Relaxed structures from a DFT study of Si on Hf's site near the interface of amorphous HfO2 on amorphous InGa3Zn2O8

They can include metastable forms and reference structures, such as a clean host or a free molecule. Learned potentials proposed many of the starting structures, and made any amorphous part.

A periodic cell (Ga30Hf39In10O160SiZn20), relaxed in r2SCAN:
260
Lattice="11 0 0 0 11 0 0 0 25.96" pbc="T T T"
O 5.874 8.414 -0.001
Ga 0.805 4.862 0.135
O 0.676 1.353 0.355
Ga 1.832 9.25 0.503
O 3.488 8.268 0.621
O 4.244 10.965 0.659
O 4.535 5.362 0.815
O 10.211 5.832 0.883
O 0.403 8.094 0.85
Zn 4.784 1.888 0.962
In 9.789 2.433 1.128
O 7.622 9.872 1.182
Zn 7.305 0.795 1.638
O 1.799 5.468 1.612
O 7.145 5.817 1.699
Zn 6.979 7.905 1.676
In 9.756 9.732 1.771
O 1.147 10.331 1.893
Ga 4.598 9.707 2.007
Ga 1.456 1.244 2.098
Zn 5.736 4.446 2.124
O 3.187 2.02 2.16
O 6.243 2.538 2.164
In 3.554 6.656 2.238
Ga 0.556 6.764 2.245
O 8.915 7.747 2.301
O 9.336 0.778 2.417
O 0.604 2.984 2.382
Ga 8.877 5.627 2.489
O 8.942 3.725 2.583
Zn 2.637 3.816 2.722
O 5.2 8.006 2.801
O 5.83 10.995 2.925
O 1.866 7.835 2.985
O 4.231 4.879 3.418
O 3.444 10.109 3.424
O 10.605 5.814 3.505
Zn 7.6 2.809 3.629
Zn 4.107 0.966 3.659
Ga 1.621 9.614 3.66
Ga 0.126 4.057 3.853
O 10.27 9.574 3.913
O 1.2 0.691 4.032
O 8.203 5.993 4.289
In 10.101 0.717 4.455
In 8.989 7.931 4.464
Ga 6.743 10.605 4.455
O 1.861 4.26 4.56
Ga 5.348 7.819 4.682
O 7.024 8.83 4.681
O 8.033 0.928 4.908
O 3.458 6.901 4.908
O 10.248 2.916 5.007
O 6.619 3.514 5.086
O 3.696 1.929 5.221
Ga 3.434 5.054 5.159
Ga 7.204 5.158 5.534
O 1.601 9.252 5.518
O 5.887 6.405 5.704
O 5.869 0.228 5.952
In 1.905 1.236 5.979
Zn 5.056 2.883 6.141
Ga 2.748 8.013 6.158
O 9.708 7.881 6.429
O 4.56 8.677 6.356
O 10.808 0.287 6.517
Zn 0.004 9.287 6.63
Ga 7.459 1.099 6.741
Ga 10.44 3.367 6.775
O 4.051 4.493 6.832
Ga 4.739 10.373 7.097
O 1.044 2.609 7.305
O 10.531 5.115 7.282
O 7.926 5.169 7.263
Zn 5.656 7.22 7.395
O 3.011 10.983 7.363
O 9.081 2.284 7.547
O 6.303 2.302 7.56
Ga 9.11 6.593 7.601
O 1.997 7.436 7.73
O 8.302 10.732 7.764
Ga 9.929 0.588 8.185
O 7.392 7.629 8.235
Zn 0.91 5.859 8.286
O 0.37 9.814 8.639
O 5.764 10.394 8.609
In 7.688 3.584 8.663
Ga 4.206 4.65 8.762
Ga 7.434 9.408 8.849
O 4.533 6.64 8.871
Ga 2.182 10.327 8.882
Zn 1.756 2.651 9.014
Zn 5.457 1.518 9.171
O 3.758 2.859 9.152
O 10.19 6.883 9.198
Ga 2.837 7.377 9.454
O 6.008 4.609 9.581
O 2.353 5.459 9.608
O 3.441 9.167 9.576
O 1.936 0.764 9.96
O 9.899 0.988 10.021
Ga 10.707 8.681 10.001
O 7.166 2.039 10.084
O 8.936 9.317 10.128
In 6.317 6.633 10.178
O 8.858 4.152 10.441
O 6.414 8.828 10.486
O 1.315 7.83 10.609
Ga 9.548 5.864 10.676
Ga 4.849 9.88 10.671
O 4.824 0.702 10.781
O 1.131 3.137 10.762
Ga 8.303 0.924 11.007
Zn 0.474 0.446 11.133
In 3.295 1.996 11.205
O 8.14 6.852 11.189
Ga 1.838 4.8 11.424
Zn 7.203 3.471 11.539
O 3.539 4.023 11.707
O 10.961 5.319 11.705
Ga 7.943 8.798 11.691
O 5.076 6.676 11.867
O 0.078 9.606 11.869
In 10.255 3.153 12.034
O 7.691 10.677 12.212
O 4.495 9.362 12.388
O 8.337 2.103 12.498
Ga 4.736 5.058 12.543
Ga 1.12 8.043 12.505
O 10.966 1.294 12.813
O 2.1 6.327 12.839
O 2.797 0.946 12.935
O 6.253 4.136 12.994
Zn 5.677 8.055 13.189
O 1.277 3.723 13.338
O 10.578 7.404 13.431
O 7.582 8.242 13.39
Zn 10.369 10.422 13.469
Zn 3.44 10.224 13.631
O 9.704 4.194 13.85
Hf 0.245 5.519 13.897
Hf 7.404 0.813 14.085
Hf 1.537 1.937 14.111
O 2.091 8.619 14.079
O 4.312 5.244 14.396
Zn 8.912 7.451 14.544
O 5.709 2.04 14.724
Hf 3.172 6.923 14.723
O 8.921 10.689 14.729
O 4.918 7.938 14.979
Hf 5.77 4.033 15.067
O 0.548 10.844 15.062
O 8.438 2.14 15.348
O 6.119 10.619 15.262
O 1.665 5.664 15.393
O 2.994 2.419 15.519
O 3.299 10.565 15.532
O 7.364 5.055 15.639
O 0.336 2.269 15.745
O 10.089 5.94 15.654
Hf 9.168 4.068 15.858
Hf 9.931 0.867 16.102
Hf 4.59 0.983 16.114
O 7.96 7.87 16.177
Hf 1.562 9.475 16.166
Hf 6.168 8.863 16.418
O 2.701 7.678 16.622
O 10.998 8.115 16.729
O 5.417 3.996 17.068
O 10.968 4.141 17.129
Hf 0.699 6.215 17.116
Hf 1.817 3.009 17.168
O 10.13 10.394 17.487
O 5.953 1.244 17.592
O 5.492 7.196 17.587
O 8.456 4.295 17.788
Hf 6.862 5.631 17.849
Hf 9.139 8.498 17.756
O 3.5 1.899 17.902
O 9.532 1.866 17.876
O 4.937 9.732 17.888
O 7.502 9.716 17.875
O 2.155 10.098 17.909
O 2.19 4.841 18.045
Hf 3.697 8.078 18.447
O 1.053 1.766 18.56
O 8.25 6.865 18.733
Hf 5.272 2.851 18.814
Hf 10.06 3.681 18.96
O 10.765 5.792 18.97
O 1.668 7.532 19.022
Hf 10.108 0.443 19.229
Hf 6.429 10.971 19.177
Hf 2.71 0.504 19.321
O 6.146 4.743 19.5
O 10.144 8.462 19.568
O 3.827 6.423 19.686
O 6.931 2.118 19.787
O 4.654 0.943 19.974
Hf 1.792 5.645 19.969
O 3.297 9.426 20.097
O 8.383 10.836 20.085
O 0.797 10.816 20.202
O 0.779 3.895 20.333
O 9.891 2.09 20.444
O 8.918 4.568 20.407
O 4.201 3.451 20.472
Hf 9.482 6.558 20.512
Hf 0.977 8.801 20.539
O 6.147 9.765 20.843
O 2.409 1.588 21.142
Hf 4.726 5.33 21.237
Hf 7.532 3.323 21.276
O 0.425 6.831 21.332
O 8.051 7.729 21.354
Hf 0.591 2.253 21.502
O 2.665 5.648 21.829
Hf 4.434 9.088 21.845
Hf 8.099 9.685 21.765
O 10.267 9.503 21.934
O 5.279 7.208 21.955
Hf 4.211 2.052 22.064
O 6.618 4.968 22.077
O 2.297 8.505 22.174
O 6.219 2.164 22.507
O 4.295 10.971 22.564
O 9.11 5.878 22.663
O 8.673 2.811 22.893
O 4.257 4.015 22.96
Hf 7.159 6.788 22.984
O 0.481 3.466 23.075
Hf 1.683 6.857 23.147
O 0.429 0.945 23.229
O 6.93 8.841 23.325
O 8.634 10.716 23.499
Hf 9.671 4.325 23.779
Hf 10.655 10.169 23.755
O 3.162 1.69 24.033
O 0.311 8.231 23.984
O 4.295 8.879 24.026
Hf 7.072 2.287 24.434
O 0.286 5.822 24.482
O 5.575 6.34 24.549
Hf 1.275 2.207 24.64
O 3.177 6.642 24.599
Hf 3.905 10.848 24.581
O 6.105 0.333 24.752
O 7.913 4.187 24.865
Hf 4.137 4.62 24.887
O 8.206 7.105 24.875
O 1.93 10.247 24.93
Si 4.539 7.677 25.148
Hf 7.411 9.835 25.057
O 2.287 3.915 25.339
O 5.389 3.03 25.381
Hf 10.119 7.368 25.372
O 10.624 3.495 25.482
O 9.604 9.482 25.5
Zn 7.083 5.672 25.772
O 8.215 1.511 25.919

A periodic cell (Ga30Hf39In10O160SiZn20), relaxed in r2SCAN:
260
Lattice="11 0 0 0 11 0 0 0 25.96" pbc="T T T"
O 6.13 8.367 0.006
Ga 0.84 4.839 0.161
O 0.689 1.356 0.407
O 4.445 6.336 0.429
Ga 1.727 9.406 0.598
O 4.3 0.152 0.685
O 10.255 5.841 0.949
O 0.376 8.159 0.917
Zn 4.779 2.038 0.973
O 3.38 8.715 0.992
In 9.759 2.445 1.119
O 7.655 9.955 1.234
O 1.849 5.564 1.594
Zn 7.246 0.835 1.663
O 7.085 5.778 1.757
Zn 6.965 7.956 1.777
In 9.735 9.788 1.814
O 1.009 10.431 2
Ga 4.444 9.863 2.094
Ga 1.439 1.338 2.166
O 3.175 2.117 2.208
O 6.272 2.533 2.243
In 3.508 6.909 2.249
Ga 0.539 6.79 2.274
O 8.889 7.767 2.325
O 0.591 3.075 2.376
O 9.303 0.862 2.489
Ga 8.878 5.655 2.509
O 8.937 3.755 2.587
Zn 2.603 3.931 2.661
Zn 5.951 4.423 2.667
O 5.221 8.138 2.873
O 5.778 0.042 2.988
O 1.75 7.872 3.147
O 4.207 5.032 3.277
O 10.593 5.847 3.55
O 3.353 10.26 3.545
Zn 4.128 1.101 3.685
Zn 7.754 2.707 3.708
Ga 1.553 9.675 3.726
Ga 0.117 4.098 3.872
O 10.242 9.631 3.972
O 1.165 0.816 4.093
O 8.194 6.052 4.294
In 10.095 0.759 4.512
O 1.876 4.321 4.533
In 9.004 7.968 4.493
Ga 6.727 10.652 4.48
Ga 5.378 7.898 4.717
O 6.493 3.704 4.834
O 7.065 8.898 4.753
O 8.012 1.011 4.947
O 3.479 6.966 4.906
O 10.193 2.989 5.025
Ga 3.429 5.127 5.115
O 3.71 2.028 5.26
Ga 7.205 5.222 5.539
O 1.591 9.336 5.588
O 5.898 6.47 5.721
O 5.868 0.269 5.988
In 1.935 1.289 6.004
Zn 5.083 2.985 6.124
Ga 2.74 8.063 6.153
O 4.555 8.723 6.38
O 9.717 7.907 6.456
O 10.807 0.337 6.559
Zn 10.988 9.327 6.677
Ga 7.446 1.1 6.795
Ga 10.432 3.407 6.797
O 4.063 4.581 6.797
Ga 4.734 10.411 7.124
O 7.934 5.175 7.244
O 1.056 2.68 7.296
O 10.519 5.153 7.306
O 3.023 0.049 7.393
Zn 5.643 7.262 7.413
O 6.329 2.391 7.514
O 9.091 2.318 7.582
Ga 9.108 6.619 7.615
O 2.003 7.465 7.726
O 8.318 10.754 7.782
Ga 9.935 0.63 8.216
O 7.399 7.643 8.234
Zn 0.914 5.899 8.281
O 5.789 10.447 8.616
In 7.699 3.622 8.681
Ga 4.196 4.69 8.739
O 0.373 9.841 8.663
O 4.531 6.676 8.881
Ga 7.439 9.422 8.852
Ga 2.182 10.358 8.889
Zn 1.759 2.68 9.01
O 3.764 2.89 9.113
Zn 5.442 1.594 9.152
O 10.19 6.911 9.215
Ga 2.842 7.412 9.448
O 6 4.638 9.553
O 2.36 5.478 9.586
O 3.454 9.204 9.562
O 1.926 0.795 9.963
O 9.903 1.016 10.048
Ga 10.709 8.7 10.014
O 7.162 2.058 10.068
O 8.933 9.344 10.128
In 6.313 6.646 10.184
O 8.855 4.168 10.45
O 6.409 8.838 10.47
O 1.335 7.848 10.599
Ga 9.55 5.879 10.686
Ga 4.862 9.919 10.664
O 4.821 0.741 10.755
O 1.143 3.158 10.761
Ga 8.287 0.932 11.001
Zn 0.483 0.447 11.151
In 3.292 2.016 11.2
O 8.138 6.867 11.184
Ga 1.85 4.832 11.403
Zn 7.226 3.471 11.563
O 3.545 4.04 11.677
O 10.969 5.321 11.69
Ga 7.936 8.814 11.68
O 5.079 6.684 11.873
O 0.075 9.604 11.852
In 10.277 3.135 12.022
O 7.655 10.689 12.199
O 4.517 9.393 12.378
O 8.355 2.097 12.491
Ga 4.742 5.059 12.533
Ga 1.136 8.043 12.494
O 10.994 1.288 12.836
O 2.102 6.322 12.808
O 2.82 0.946 12.924
O 6.232 4.107 12.993
Zn 5.682 8.073 13.182
O 1.289 3.722 13.344
O 10.586 7.407 13.407
O 7.586 8.258 13.374
Zn 10.377 10.4 13.47
Zn 3.452 10.222 13.636
O 9.706 4.181 13.814
Hf 0.24 5.513 13.873
Hf 7.411 0.794 14.085
Hf 1.584 1.948 14.108
O 2.114 8.615 14.051
O 4.287 5.231 14.376
Zn 8.931 7.482 14.519
O 5.734 2.009 14.721
Hf 3.178 6.92 14.703
O 8.916 10.659 14.722
O 4.921 7.933 14.96
Hf 5.708 3.996 15.071
O 0.517 10.741 15.057
O 8.481 2.117 15.335
O 6.126 10.597 15.269
O 1.655 5.671 15.355
O 3.059 2.444 15.51
O 3.289 10.573 15.532
O 7.306 5.035 15.615
O 10.067 5.93 15.619
O 0.439 2.133 15.778
Hf 9.117 4.075 15.813
Hf 9.945 0.819 16.105
Hf 4.611 0.959 16.124
O 7.969 7.875 16.139
Hf 1.568 9.437 16.169
Hf 6.174 8.833 16.417
O 2.719 7.66 16.596
O 0.003 8.079 16.708
O 5.4 3.917 17.064
O 10.948 4.076 17.052
Hf 0.675 6.169 17.075
Hf 1.834 2.95 17.169
O 5.494 7.147 17.544
O 10.124 10.352 17.496
O 5.952 1.177 17.625
O 8.434 4.236 17.738
Hf 9.139 8.464 17.738
Hf 6.838 5.577 17.831
O 3.502 1.835 17.91
O 9.531 1.8 17.887
O 4.943 9.677 17.904
O 7.495 9.662 17.895
O 2.158 10.062 17.914
O 2.178 4.793 17.996
Hf 3.7 8.032 18.434
O 1.057 1.742 18.588
O 8.236 6.815 18.682
Hf 5.276 2.79 18.836
Hf 10.051 3.612 18.912
O 10.74 5.731 18.899
O 1.666 7.486 18.98
Hf 6.41 10.893 19.215
Hf 10.091 0.385 19.255
Hf 2.692 0.457 19.336
O 6.097 4.707 19.466
O 10.143 8.415 19.537
O 3.841 6.373 19.636
O 6.919 2.05 19.817
Hf 1.779 5.594 19.908
O 4.633 0.865 20.02
O 3.299 9.352 20.102
O 8.366 10.778 20.101
O 0.795 10.752 20.189
O 0.74 3.864 20.31
O 8.871 4.497 20.312
Hf 9.466 6.483 20.442
O 9.88 2.042 20.461
O 4.221 3.36 20.497
Hf 0.976 8.739 20.51
O 6.131 9.706 20.906
O 2.388 1.536 21.176
Hf 4.717 5.274 21.19
O 0.401 6.767 21.242
Hf 7.575 3.243 21.295
O 8.069 7.679 21.31
Hf 0.583 2.252 21.525
O 2.649 5.563 21.714
Hf 8.099 9.624 21.788
O 5.31 7.142 21.934
Hf 4.383 8.963 21.875
O 10.27 9.453 21.923
O 6.619 4.877 22.045
Hf 4.214 1.925 22.087
O 2.284 8.429 22.164
O 6.214 2.112 22.539
O 9.143 5.747 22.534
O 4.269 10.819 22.648
O 8.692 2.776 22.923
O 4.209 3.936 22.947
Hf 7.246 6.686 22.932
O 0.527 3.449 23.113
Hf 1.593 6.748 23.073
O 0.423 0.926 23.245
O 7.08 8.735 23.417
O 8.657 10.722 23.477
Hf 10.66 10.133 23.737
Hf 9.692 4.311 23.817
O 0.308 8.189 23.988
O 3.213 1.601 24.076
O 4.332 8.656 24.224
O 3.039 6.318 24.285
O 5.744 6.212 24.418
Hf 7.055 2.279 24.454
O 0.253 5.779 24.513
O 6.094 0.325 24.74
Hf 1.323 2.137 24.674
Hf 3.911 10.705 24.674
Hf 4.065 4.648 24.754
O 8.351 6.795 24.809
O 7.993 4.075 24.941
O 1.876 10.273 24.951
Hf 7.466 9.911 25.082
Si 4.936 7.468 25.248
Hf 10.146 7.357 25.407
O 5.439 3.184 25.453
O 10.663 3.473 25.509
O 2.343 3.821 25.477
O 9.587 9.45 25.49
Zn 7.149 5.53 25.838
O 8.212 1.434 25.907

A periodic cell (Ga30Hf39In10O160SiZn20, charge -1, net moment 1 μB), relaxed in r2SCAN:
260
Lattice="11 0 0 0 11 0 0 0 25.96" pbc="T T T"
Ga 0.827 4.854 0.15
O 0.704 1.371 0.374
O 4.502 6.173 0.463
Ga 1.755 9.354 0.551
O 4.276 0.103 0.657
O 3.421 8.577 0.819
O 10.236 5.835 0.912
O 0.379 8.131 0.881
Zn 4.804 1.981 1.002
In 9.784 2.442 1.128
O 7.61 9.919 1.183
Zn 7.272 0.81 1.646
O 1.833 5.524 1.592
O 7.085 5.739 1.747
Zn 6.923 7.903 1.694
In 9.715 9.756 1.779
O 1.041 10.396 1.936
Ga 4.472 9.778 2.014
Ga 1.452 1.293 2.136
O 3.181 2.083 2.183
O 6.306 2.511 2.211
In 3.527 6.821 2.237
Ga 0.548 6.779 2.255
O 8.854 7.752 2.283
O 0.6 3.037 2.372
O 9.308 0.819 2.455
Ga 8.869 5.653 2.489
O 8.977 3.749 2.604
Zn 2.592 3.877 2.688
Zn 5.951 4.392 2.678
O 5.206 8.09 2.839
O 5.773 0.003 2.947
O 1.793 7.857 3.072
O 4.196 4.976 3.291
O 3.357 10.189 3.448
O 10.591 5.848 3.521
Zn 4.106 1.016 3.67
Zn 7.773 2.689 3.705
Ga 1.549 9.646 3.69
Ga 0.084 4.081 3.85
O 10.27 9.587 3.915
O 1.179 0.762 4.057
O 8.196 6.035 4.279
In 10.102 0.719 4.493
O 1.847 4.301 4.531
In 8.993 7.956 4.471
Ga 6.719 10.637 4.452
Ga 5.368 7.88 4.697
O 7.051 8.878 4.72
O 6.489 3.692 4.8
O 8.014 0.988 4.921
O 3.463 6.934 4.898
O 10.192 2.957 5.014
Ga 3.409 5.096 5.124
O 3.704 1.992 5.22
Ga 7.2 5.206 5.524
O 1.59 9.299 5.553
O 5.892 6.455 5.706
O 5.869 0.248 5.97
In 1.925 1.272 5.992
Zn 5.081 2.95 6.093
Ga 2.738 8.039 6.15
O 9.708 7.903 6.439
O 4.552 8.707 6.362
O 10.812 0.316 6.54
Zn 10.998 9.307 6.671
Ga 7.453 1.083 6.778
Ga 10.435 3.392 6.786
O 4.061 4.541 6.795
Ga 4.734 10.395 7.113
O 7.922 5.167 7.232
O 1.062 2.673 7.291
O 10.517 5.146 7.285
O 3.019 0.028 7.384
Zn 5.647 7.251 7.402
O 6.326 2.374 7.497
O 9.096 2.302 7.576
Ga 9.11 6.605 7.6
O 2 7.457 7.731
O 8.32 10.74 7.781
Ga 9.941 0.614 8.213
O 7.394 7.633 8.243
Zn 0.912 5.88 8.275
O 5.781 10.435 8.613
In 7.702 3.609 8.667
Ga 4.205 4.669 8.738
O 0.369 9.837 8.662
O 4.533 6.654 8.874
Ga 7.439 9.415 8.857
Ga 2.183 10.348 8.889
Zn 1.75 2.665 9.012
Zn 5.442 1.565 9.141
O 3.762 2.874 9.129
O 10.191 6.9 9.208
Ga 2.841 7.397 9.453
O 6.008 4.617 9.582
O 2.352 5.472 9.6
O 3.452 9.19 9.575
O 1.933 0.783 9.974
Ga 10.708 8.688 10.011
O 9.895 1.013 10.057
O 7.158 2.045 10.059
O 8.935 9.335 10.142
In 6.319 6.641 10.179
O 8.858 4.16 10.458
O 6.41 8.837 10.485
O 1.329 7.846 10.614
Ga 9.549 5.877 10.68
Ga 4.857 9.909 10.672
O 4.835 0.731 10.772
O 1.131 3.149 10.768
Ga 8.277 0.924 11.004
Zn 0.473 0.453 11.152
In 3.3 2.009 11.2
O 8.14 6.861 11.201
Ga 1.839 4.821 11.404
Zn 7.188 3.472 11.529
O 3.536 4.036 11.696
O 10.967 5.33 11.706
Ga 7.939 8.804 11.693
O 5.079 6.688 11.873
O 0.084 9.615 11.877
In 10.249 3.143 12.013
O 7.663 10.683 12.218
O 4.506 9.389 12.392
O 8.318 2.102 12.497
Ga 4.736 5.066 12.533
Ga 1.131 8.053 12.506
O 10.978 1.305 12.845
O 2.103 6.337 12.836
O 2.815 0.96 12.941
O 6.237 4.124 12.992
Zn 5.676 8.07 13.187
O 1.297 3.739 13.352
O 10.588 7.415 13.435
O 7.58 8.255 13.394
Zn 10.37 10.415 13.477
Zn 3.443 10.234 13.639
O 9.715 4.182 13.836
Hf 0.245 5.521 13.884
Hf 7.407 0.809 14.082
Hf 1.564 1.964 14.107
O 2.106 8.626 14.079
O 4.297 5.242 14.387
Zn 8.924 7.476 14.533
O 5.723 2.026 14.72
Hf 3.174 6.924 14.716
O 8.912 10.678 14.733
O 4.919 7.938 14.976
Hf 5.734 4.016 15.061
O 0.517 10.775 15.074
O 8.465 2.135 15.344
O 6.118 10.613 15.276
O 1.66 5.672 15.38
O 3.035 2.445 15.523
O 3.292 10.579 15.542
O 7.33 5.051 15.624
O 10.077 5.941 15.64
O 0.407 2.184 15.777
Hf 9.137 4.081 15.831
Hf 9.938 0.843 16.106
Hf 4.601 0.981 16.123
O 7.961 7.877 16.162
Hf 1.57 9.455 16.169
Hf 6.168 8.853 16.421
O 2.711 7.667 16.618
O 0.001 8.1 16.728
O 5.406 3.943 17.057
O 10.958 4.109 17.084
Hf 0.69 6.195 17.099
Hf 1.828 2.978 17.175
O 10.112 10.377 17.502
O 5.95 1.21 17.617
O 5.491 7.174 17.571
O 8.444 4.264 17.759
Hf 6.851 5.61 17.83
Hf 9.138 8.481 17.752
O 9.533 1.835 17.886
O 3.498 1.863 17.916
O 4.938 9.704 17.907
O 7.492 9.684 17.895
O 2.15 10.083 17.919
O 2.18 4.815 18.029
Hf 3.696 8.057 18.451
O 1.051 1.764 18.591
O 8.249 6.835 18.701
Hf 5.272 2.824 18.828
Hf 10.058 3.647 18.931
O 10.759 5.76 18.936
O 1.666 7.509 19.007
Hf 10.098 0.418 19.247
Hf 6.416 10.928 19.204
Hf 2.701 0.477 19.339
O 6.097 4.738 19.458
O 10.148 8.438 19.553
O 3.824 6.391 19.66
O 6.923 2.086 19.806
O 4.643 0.905 20.009
Hf 1.787 5.622 19.952
O 3.295 9.389 20.109
O 8.373 10.809 20.094
O 0.794 10.791 20.203
O 0.756 3.885 20.332
O 8.888 4.53 20.343
O 9.871 2.073 20.462
O 4.209 3.402 20.489
Hf 9.484 6.514 20.478
Hf 0.98 8.774 20.53
O 6.141 9.74 20.886
O 2.397 1.563 21.167
Hf 4.738 5.3 21.2
Hf 7.585 3.257 21.294
O 0.424 6.809 21.294
O 8.07 7.695 21.315
Hf 0.584 2.253 21.517
O 2.665 5.617 21.788
Hf 8.103 9.643 21.773
O 5.313 7.171 21.907
Hf 4.418 9.014 21.891
O 10.274 9.483 21.927
O 6.638 4.902 22.024
Hf 4.219 1.971 22.08
O 2.295 8.484 22.178
O 6.222 2.147 22.533
O 9.144 5.793 22.576
O 4.288 10.899 22.607
O 8.701 2.778 22.928
O 4.24 3.994 22.954
Hf 7.215 6.71 22.95
O 0.515 3.461 23.093
Hf 1.664 6.821 23.126
O 0.415 0.943 23.241
O 7.02 8.756 23.356
O 8.632 10.711 23.481
Hf 10.645 10.154 23.748
Hf 9.691 4.321 23.809
O 0.303 8.213 23.98
O 3.203 1.648 24.05
O 4.354 8.772 24.115
O 5.685 6.219 24.382
O 3.187 6.601 24.429
Hf 7.082 2.288 24.453
O 0.292 5.806 24.495
Hf 3.902 10.74 24.634
O 6.108 0.338 24.741
Hf 1.319 2.174 24.65
Hf 4.136 4.628 24.802
O 8.29 6.896 24.834
O 7.952 4.14 24.892
O 1.878 10.27 24.922
Hf 7.395 9.842 25.061
Si 4.675 7.438 25.204
O 5.42 3.16 25.45
O 2.334 3.898 25.39
Hf 10.129 7.362 25.389
O 10.657 3.49 25.496
O 9.566 9.449 25.481
Zn 7.067 5.591 25.814
O 8.233 1.497 25.91
O 5.974 8.332 25.925
